- FrTlCl3 [Fm-3m, cubic]: r2SCAN+D4 V/N 34.7 A^3/atom
- CoNi3Cu4 [P4mm, tetragonal], neutral Cu_Co, 32-atom supercell: r2SCAN average displacement of first-nearest-neighbor atoms away from the defect site 0.008 angstrom, maximum host-atom displacement Δr_max 0.026 angstrom
- Au6Ag2Ge [Cmmm, orthorhombic]: TM (remark: doubtful: it includes the strain energy of another functional's geometry) ΔE_f 0.04 eV/atom
- RhIn2 [Fm-3m, cubic]: rMS-RPBEl mean density of states in a window of roughly ±0.2 eV centred on E_F 0.512 states/eV per atom, avg. Fermi velocity v_F 8.562 10⁵ m/s